optB86b-vdW on r2SCAN geometries run on tantalum nitride (No. 187), Sb in solid solution, chemical potentials bounded by the elemental phases or spontaneous vacancy formation, competing compounds not considered (remark: the same calculation in r2SCAN missed its lab check; this route is in doubt) finished: equilibrium activation energy of diffusion by N vacancies, from its most stable site (Ta-rich) = 8.99 eV, equilibrium activation energy of diffusion by N vacancies, from its most stable site (N-rich) = 17.00 eV